Calculations on a surface Cu atom (bonded to O; 3.0 Å below the adsorbate-free surface's top heavy atom; one of 3 alike) beside reacted GaEt3 (split into C4H10Ga (on O) and C2H5CuO (with CuO from the slab, with no bond to the surface)) on bare Cu2O(111) (coverage 0.81 per nm²) with r²SCAN ΔSCF on r²SCAN+rVV10 geometries (remark: its lab check passed, but had no case like this; another termination may be more stable; the surface is metastable, as it has a lower form; includes a rearrangement of the slab; other products may be lower; less sure for a transition metal in a compound) yield a ΔE_B(Cu 2p3/2) relative to the substrate line of -0.04 eV, an initial-state part of BE(Cu 2p3/2) − BE(substrate Cu 2p3/2) of -0.16 eV and a final-state component of the Cu 2p3/2 CLS (referenced to the substrate line) of 0.12 eV.